First-principles data

r2SCAN+rVV10 run on Si(100)-(2×1), with one H on each dimer atom, gain peak (mostly the C-H stretch of CH2 bonded to C and N) in the infrared difference spectrum (after less before, reacting groups only, field normal to the surface, 20 cm-1 line width) of the step Si-H* + Hf(NEtMe)4 → Si-Hf(NEtMe)3* + HNEtMe, 1.2 nm² cell (remark: not checked against measurements; this method's intensities are noisy on Si and Ge, and weak ones by twofold or more; the product may have lower forms) finished: infrared intensity gained (per cell, as that of one line of the same height) = 52 km/mol
r²SCAN run on a-InGaZnO₄, In atom (bonded to 5 O at 2.06 to 2.34 Å), melt-quench model no. 5, without defects (remark: such values missed their lab check, which had only other elements; a learned potential made the glass) finished: quadrupole coupling C_Q of ¹¹⁵In = 195 MHz, field-gradient asymmetry η = 0.40